Computed values

According to r2SCAN, an O atom (bonded to 2 In and 1 Ga; 2.72 Å from the defect) at an O vacancy holding one H (charge +1; as H on metal; the missing O was bonded to 2 In and 2 Ga; nearest metals In at 1.9 Å, Ga at 2.0 Å, In at 2.1 Å, Ga at 2.9 Å and Ga at 3.6 Å) in amorphous In-Ga-O with In:Ga = 2:1 (remark: such values missed their lab check; a learned potential made the glass; includes a lasting rearrangement of the glass) has a quadrupole coupling C_Q of ¹⁷O of 4.89 MHz and a field-gradient asymmetry η of 0.05.
According to HSE06 on r²SCAN geometries, an O atom (bonded to 2 In, 1 Ga and 1 Zn; 3.16 Å from the defect) at an O vacancy with one H 2.5 Å away (charge -1; as H on metal; the missing O was bonded to 3 In; the metals nearest to the vacant site are In at 1.9 Å, In at 2.2 Å, In at 2.4 Å, In at 2.5 Å and Ga at 3.6 Å) in a-InGaZnO (In:Ga:Zn = 5:1:6) (remark: such values missed their lab check; a learned potential made the glass; it may ionize in a larger cell; metals trap two of the electrons, and in HSE06 such forms are almost never as stable as charge +1; includes a lasting rearrangement of the glass) has a quadrupole coupling C_Q of ¹⁷O of -2.91 MHz.
At the LAK on r²SCAN geometries level, an O atom (bonded to 2 In and 1 Ga; 3.57 Å from the defect) at interstitial H (charge -1; as H on metal; nearest metals Ga at 1.7 Å, In at 2.1 Å, In at 2.1 Å, In at 2.9 Å and Ga at 3.2 Å) in a-InGaZnO (In:Ga:Zn = 3:2:1) (remark: such values missed their lab check; a learned potential made the glass; usually not the lowest form at this charge) shows a quadrupole coupling C_Q of ¹⁷O of 4.94 MHz.
According to LAK on r²SCAN geometries, an O atom (bonded to 1 In, 2 Ga and 1 Zn; 3.64 Å from the defect) at interstitial H (charge +1; as a hydroxyl; nearest metals Ga at 2.5 Å, In at 2.7 Å, In at 2.9 Å, Zn at 3.1 Å and Ga at 3.1 Å) in a-InGaZnO (In:Ga:Zn = 2:3:1) (remark: such values missed their lab check; a learned potential made the glass; the sign means little, as η is near 1) has a quadrupole coupling C_Q of ¹⁷O of -1.35 MHz.
At the HSE06 on r²SCAN geometries level, an O atom (bonded to 1 Ga and 3 Zn; to 1 Ga and 2 Zn without the defect; 3.77 Å from the defect) at an O vacancy (charge +2; the missing O was bonded to 2 Ga and 1 Zn; nearest metals Ga at 3.0 Å, Zn at 3.0 Å, Ga at 3.0 Å, Ga at 3.0 Å and Ga at 3.7 Å) in amorphous Ga-Zn-O with Ga:Zn = 1:1 (remark: such values missed their lab check; a learned potential made the glass; includes a lasting rearrangement of the glass) shows a quadrupole coupling C_Q of ¹⁷O of -3.69 MHz.
According to LAK on r²SCAN geometries, an O atom (bonded to 3 Ga at 1.84 to 2.00 Å) (the higher in coupling of 2 such) in glassy Ga₂O₃ (pristine, quenched model 8) (remark: such values missed their lab check; a learned potential made the glass; the sign means little, as η is near 1) has a quadrupole coupling C_Q of ¹⁷O of 5.47 MHz.
According to r²SCAN with semicore states, an O atom (bonded to 3 In at 2.02 to 2.12 Å) in amorphous In-Ga-O with In:Ga = 1:2 (pristine, quenched model 3) (remark: such values missed their lab check; a learned potential made the glass) has a quadrupole coupling C_Q of ¹⁷O of 5.74 MHz.
At the LAK on r²SCAN geometries level, an O atom (bonded to 2 In and 1 Ga; to 2 In and 2 Ga without the defect; 1.83 Å from the defect) at an O vacancy (charge +2; the missing O was bonded to 1 In and 2 Ga; nearest metals Ga at 1.9 Å, In at 2.2 Å, Ga at 2.3 Å, Ga at 3.2 Å and Ga at 3.3 Å) in amorphous In-Ga-O with In:Ga = 1:5 (remark: such values missed their lab check; a learned potential made the glass) shows a quadrupole coupling C_Q of ¹⁷O of 4.39 MHz.
At the LAK on r²SCAN geometries level, an O atom (bonded to 1 In and 2 Ga at 1.83 to 2.20 Å) in amorphous In-Ga-O with In:Ga = 1:1 (pristine, quenched model 8) (remark: such values missed their lab check; a learned potential made the glass) shows a quadrupole coupling C_Q of ¹⁷O of 4.45 MHz.
At the LAK on r²SCAN geometries level, an O atom (bonded to 1 In and 2 Ga at 1.83 to 2.31 Å) in amorphous In-Ga-Zn oxide (In:Ga:Zn = 1:3:6) (defect-free, quenched sample 8) (remark: such values missed their lab check; a learned potential made the glass) shows a quadrupole coupling C_Q of ¹⁷O of 5.02 MHz.
According to HSE06 on r²SCAN geometries, an O atom (bonded to 3 In; 2.77 Å from the defect) at an O vacancy (charge +2; the missing O was bonded to 3 In and 1 Zn; nearest metals In at 2.3 Å, In at 2.3 Å, In at 2.6 Å, Zn at 2.7 Å and In at 3.3 Å) in amorphous In-Zn-O with In:Zn = 2:1 (remark: such values missed their lab check; a learned potential made the glass; includes a lasting rearrangement of the glass) has a quadrupole coupling C_Q of ¹⁷O of 6.11 MHz.
At the HSE06 on r²SCAN geometries level, an O atom (neighbours Ga at 1.80 Å (which has 4 O), Ga at 1.85 Å (3 O), Zn at 1.91 Å (4 O); 2.83 Å from the defect) at an O vacancy holding two H (charge 0; as two H on metals; the missing O was bonded to 3 Ga; nearest metals Ga at 1.8 Å, Ga at 2.1 Å, Ga at 2.2 Å, Zn at 3.4 Å and Ga at 3.5 Å) in amorphous Ga-Zn-O with Ga:Zn = 2:1 (remark: such values missed their lab check; a learned potential made the glass) shows a quadrupole coupling C_Q of ¹⁷O of 4.78 MHz and a field-gradient asymmetry η of 0.31.
According to HSE06 on r²SCAN geometries, an O atom (bonded to 4 Zn; 3.99 Å from the defect) at interstitial H (charge +1; as a hydroxyl; nearest metals Zn at 2.5 Å, Zn at 2.5 Å, Ga at 2.7 Å, Zn at 2.9 Å and Zn at 3.3 Å) in amorphous Ga-Zn-O with Ga:Zn = 1:5 (remark: such values missed their lab check; a learned potential made the glass; the sign means little, as η is near 1) has a quadrupole coupling C_Q of ¹⁷O of -1.33 MHz.
According to LAK on r²SCAN geometries, an O atom (bonded to 2 In and 2 Zn at 1.96 to 2.24 Å) in amorphous In-Zn-O with In:Zn = 1:2 (pristine, quenched model 5) (remark: such values missed their lab check; a learned potential made the glass) has a quadrupole coupling C_Q of ¹⁷O of -1.62 MHz.
At the r2SCAN level, an O atom (bonded to 2 Ga and 2 Zn; 3.79 Å from the defect) at interstitial H (charge +1; as a hydroxyl; nearest metals Ga at 2.2 Å, Zn at 2.4 Å, Zn at 2.6 Å, Ga at 2.9 Å and In at 2.9 Å) in a-InGaZnO (In:Ga:Zn = 2:1:3) (remark: such values missed their lab check; a learned potential made the glass) shows a quadrupole coupling C_Q of ¹⁷O of -1.66 MHz and a field-gradient asymmetry η of 0.46.
At the LAK on r²SCAN geometries level, an O atom (bonded to 2 In and 2 Zn; 3.48 Å from the defect) at interstitial H (charge +1; as a hydroxyl; nearest metals Zn at 2.4 Å, Zn at 2.5 Å, In at 2.6 Å, In at 2.7 Å and In at 2.7 Å) in amorphous In-Zn-O with In:Zn = 1:3 (remark: such values missed their lab check; a learned potential made the glass) shows a quadrupole coupling C_Q of ¹⁷O of -2.40 MHz.
According to LAK on r²SCAN geometries, an O atom (bonded to 2 Ga and 1 Zn; 3.21 Å from the defect) at an O vacancy holding one H (charge -1; as H on metal; the missing O was bonded to 1 In, 1 Ga and 1 Zn; nearest metals Ga at 1.5 Å, Zn at 1.9 Å, In at 2.0 Å, Zn at 3.4 Å and Zn at 3.7 Å) in a-InGaZnO (In:Ga:Zn = 2:1:2) (remark: such values missed their lab check; a learned potential made the glass; it may ionize in a larger cell; metals trap two of the electrons, and in HSE06 such forms are almost never as stable as charge +1; the sign means little, as η is near 1) has a quadrupole coupling C_Q of ¹⁷O of -4.05 MHz.
According to r2SCAN, an O atom (bonded to 2 Ga and 1 Zn; 2.58 Å from the defect) at an O vacancy holding two H (charge +2; as one H on metal and a hydroxyl; the missing O was bonded to 3 Ga; nearest metals Ga at 1.8 Å, Ga at 2.0 Å, Ga at 2.2 Å, Ga at 3.1 Å and Zn at 3.6 Å) in amorphous Ga-Zn-O with Ga:Zn = 5:1 (remark: such values missed their lab check; a learned potential made the glass) has a quadrupole coupling C_Q of ¹⁷O of 5.30 MHz and a field-gradient asymmetry η of 0.57.
At the HSE06 on r²SCAN geometries level, an O atom (bonded to 4 In; 3.90 Å from the defect) at an O vacancy holding one H (charge -1; as H on metal; the missing O was bonded to 3 In and 1 Zn; nearest metals In at 2.1 Å, In at 2.1 Å, In at 2.4 Å, Zn at 2.4 Å and Zn at 3.0 Å) in glassy InGaZnO₄ (remark: such values missed their lab check; a learned potential made the glass; it may ionize in a larger cell; metals trap two of the electrons, and in HSE06 such forms are almost never as stable as charge +1) shows a quadrupole coupling C_Q of ¹⁷O of 3.37 MHz.
At the LAK on r²SCAN geometries level, an O atom (bonded to 3 In and 1 Ga; 3.02 Å from the defect) at interstitial H (charge -1; as a hydroxyl; nearest metals Ga at 2.5 Å, In at 2.7 Å, Ga at 2.7 Å, In at 2.9 Å and Ga at 3.1 Å) in a-InGaZnO (In:Ga:Zn = 3:1:1) (remark: such values missed their lab check; a learned potential made the glass; it may ionize in a larger cell; metals trap two of the electrons, and in HSE06 such forms are almost never as stable as charge +1; includes a lasting rearrangement of the glass) shows a quadrupole coupling C_Q of ¹⁷O of 2.41 MHz.
At the r2SCAN level, an O atom (bonded to 4 Zn; 2.83 Å from the defect) at an O vacancy holding one H (charge -1; as H on metal; the missing O was bonded to 1 Ga and 3 Zn; nearest metals Zn at 1.3 Å, Ga at 1.7 Å, Zn at 2.0 Å, Zn at 2.1 Å and Zn at 3.2 Å) in amorphous Ga-Zn oxide (Ga:Zn = 1:2) (remark: such values missed their lab check; a learned potential made the glass; it may ionize in a larger cell; metals trap two of the electrons, and in HSE06 such forms are almost never as stable as charge +1) shows a quadrupole coupling C_Q of ¹⁷O of 3.23 MHz and a field-gradient asymmetry η of 0.13.
At the r2SCAN level, an O atom (bonded to 1 In and 3 Zn; to 1 In and 2 Zn without the defect; 2.58 Å from the defect) at interstitial H (charge -1; as H on metal; nearest metals Zn at 1.6 Å, Zn at 1.7 Å, In at 2.9 Å, In at 2.9 Å and Zn at 3.0 Å) in a-InGaZnO (In:Ga:Zn = 1:1:4) (remark: such values missed their lab check; a learned potential made the glass; usually not the lowest form at this charge) shows a quadrupole coupling C_Q of ¹⁷O of 2.52 MHz and a field-gradient asymmetry η of 0.71.
At the r²SCAN with semicore states level, an O atom (bonded to 4 In at 2.10 to 2.28 Å) in amorphous In-Ga oxide (In:Ga = 3:1) (defect-free, quenched sample 6) (remark: such values missed their lab check; a learned potential made the glass) shows a quadrupole coupling C_Q of ¹⁷O of 2.70 MHz.